| Formula | Case | Functional | Remark | Shift of the top interface's electron barrier from the stoichiometric interface's [eV] |
|---|---|---|---|---|
| short-circuited Ru(0001)/wurtzite Al0.67Sc0.33N(0001)/Ru(0001) capacitor | 8 cation planes thick, ordered alloy with zigzag chains of the rarer cation, hcp Ru strained to fit the film, abrupt single-domain model, with 2/3 N added for each outermost cation at its top interface, polarized away from the top interface | TASK on r2SCAN+rVV10 geometries | not checked against measurements | 1.09 |
| MFM capacitor at V = 0 (film: Pca21 Hf0.5Zr0.5O2 (001), both electrodes: W (110)) | 8 cation planes thick, ordered alloy, bcc W strained to fit the film, abrupt single-domain model, polarization counted from cubic fluorite, with Mg in place of all the outermost cations and 1 O removed for each outermost cation at its top interface, polarized toward the top interface | r2SCAN+rVV10 | not checked against measurements; the film became distorted at an interface | 0.29 |
| short-circuited Pt(111)/Hf0.5Zr0.5O2(111)/Pt(111) capacitor with the film in the ferroelectric Pca2_1 phase | 6 cation planes thick, ordered alloy, fcc Pt strained to fit the film, abrupt single-domain model, polarization counted from cubic fluorite, with 1/2 O added and 1/2 H added for each outermost cation at its top interface, polarized away from the top interface | r2SCAN+rVV10 | not checked against measurements; an electrode reconstructed; an electrode reconstructed in the reference capacitor | 0.53 |
| Pca2_1 Hf0.5Zr0.5O2(001) ferroelectric capacitor with Si-terminated CoSi2(001) electrodes under short-circuit boundary conditions | 8 cation planes thick, ordered alloy, fluorite-type CoSi2 strained to fit the film, abrupt single-domain model, polarization counted from cubic fluorite, with 1/2 O added and 1/2 H added for each outermost cation at its top interface, polarized away from the top interface | TASK on r2SCAN+rVV10 geometries | not checked against measurements; the electrode is strained by up to 5.1%; an electrode reconstructed | 1.02 |
| orthorhombic (Pca2_1) Hf0.5Zr0.5O2(001) ferroelectric capacitor with Ti-terminated TiN(111) electrodes at zero bias | 8 cation planes thick, ordered alloy, rock-salt TiN strained to fit the film, abrupt single-domain model, polarization counted from cubic fluorite, with Y in place of all the outermost cations and 1/2 O removed for each outermost cation at its top interface, polarized toward the top interface | TASK on r2SCAN+rVV10 geometries | not checked against measurements; the reference film became distorted at an interface | 0.08 |
| short-circuited Ir(111)/Hf0.5Zr0.5O2(111)/Ir(111) capacitor with the film in the ferroelectric Pca2_1 phase | 6 cation planes thick, ordered alloy, fcc Ir strained to fit the film, abrupt single-domain model, polarization counted from cubic fluorite, with 1/2 F added for each outermost cation at its top interface, polarized away from the top interface | TASK on r2SCAN+rVV10 geometries | not checked against measurements | 0.23 |
| MFM capacitor at V = 0 (film: Pca21 ZrO2 (001), both electrodes: Mo (110)) | 8-cation-layer film, bcc Mo coherently strained to the film, atomically sharp interfaces, monodomain, polarization referenced to cubic fluorite, top interface: −1/2 O and +1/2 F per outermost cation, polarization toward the top interface | PBEsol on r2SCAN+rVV10 geometries | not checked against measurements | 0.20 |